Computed values

Within PBEsol ΔSCF on r2SCAN+rVV10 geometries, an F atom (in F3S; bonded to S; F-S 1.67 Å) of reacted SF6 (split into F3S (on N), F (on N) and 2 × F (on Ga)) on clean GaN(10-10) surface (adsorbate coverage of 1.01 per nm²) (remark: its lab check passed, but had no case like this; other products may be lower) is found to have a binding energy Eb of the fluorine 1s level with respect to the vacuum level of the surface without adsorbates (calibrated to one measured line) of 689.82 eV.
Within HSE06 ΔSCF on r2SCAN+rVV10 geometries, a surface F atom (bonded to Al, and to Al of the adsorbate; 0.1 Å below the adsorbate-free surface's top heavy atom; one of 2 alike) beside intact adsorbed AlCl3 on AlN(0001) surface with three F atoms per four surface Al atoms (adsorbate coverage of 1.00 per nm²) (remark: its lab check passed, but had no case like this; the slab has an unscreened polarization field; partly dissociated, with a bond stretched by over 18%; the slab's own field lowers the top's lines by roughly 0.55 eV against the substrate's; at best metastable, as a reacted form is lower; a bond of the surface opens) is found to have a binding energy Eb of the fluorine 1s level with respect to the vacuum level of the surface without adsorbates (calibrated to one measured line) of 693.48 eV.